Simulation summary

NiRh3Ir3 [P63/m] by DFT-r2SCAN -> formation energy 0.05 eV per atom
MgInCl3 [Pnma] by r²SCAN+rVV10 -> formation energy -1.74 eV per atom
Li4Cu3CrO8 [R-3m] by DFT-r2SCAN -> formation energy -1.56 eV per atom
C18H54B2P2Si4 [P-1] by r²SCAN+rVV10 -> formation energy -0.21 eV per atom
Rb4K2Fe2O5 [C2/m] by r²SCAN+U -> formation energy -1.47 eV per atom
C10H10Br2Cl4N2O2U [C2/m] by r²SCAN+rVV10 -> formation energy -0.56 eV per atom
TiRh4Zn2Sn [P4/mmm] by DFT-r2SCAN -> formation energy -0.69 eV per atom
Au12Zn6Ge [R-3] by DFT-r2SCAN -> formation energy -0.11 eV per atom
Sr3Rh2PaO9 [C2/m] by DFT-r2SCAN -> formation energy -2.51 eV per atom
Ni2GaAl [P4/mmm] by DFT-r2SCAN -> formation energy -0.52 eV per atom
strontium-intercalated graphite (SrC6) by DFT-r2SCAN -> formation energy -0.08 eV per atom
K3LuAs2 [Ibam] by r²SCAN+rVV10 -> formation energy -0.87 eV per atom
Ra3Te2Se [P-3m1] by r²SCAN+rVV10 -> formation energy -2.07 eV per atom
Cu3MgCr4O12 [Im-3] by r²SCAN+U -> formation energy -1.75 eV per atom
BaS3 [Aea2] by r²SCAN+rVV10 -> formation energy -1.27 eV per atom
CuIBr5 [P-1] by r²SCAN+rVV10 -> formation energy -0.14 eV per atom
Rb2BaPu2O7 [I4/mmm] by r²SCAN+U -> formation energy -2.84 eV per atom
CuTiF6 [I4/mmm] by DFT-r2SCAN -> formation energy -2.96 eV per atom
Hf2Cr3Ir [P63/mmc] by DFT-r2SCAN -> formation energy -0.30 eV per atom
Ca2Pt3Zn [R-3m] by DFT-r2SCAN -> formation energy -0.98 eV per atom
LaNi2Sn2 [I4/mmm] by DFT-r2SCAN -> formation energy -0.53 eV per atom
SrCuGaAl [R3m] by DFT-r2SCAN -> formation energy -0.34 eV per atom
TlIn2PaSe4 [P2/m] by r²SCAN+rVV10 -> formation energy -0.85 eV per atom
Pb2PaCl8 [C2/m] by r²SCAN+rVV10 -> formation energy -1.73 eV per atom